Computed values

At the r2SCAN level, substitutional P on the As site at the As-core 30° Shockley partial in GaAs (F-43m, no. 216) (Burgers vector 1/6⟨112⟩, line along ⟨110⟩, glide plane (111), core structure: glide set, with its core atoms paired along the line, one defect per 16.0 Å of line) (remark: this method missed its lab check in Si) shows a defect–dislocation interaction energy at defect charge q = 0, with attraction counted as positive of 0.11 eV.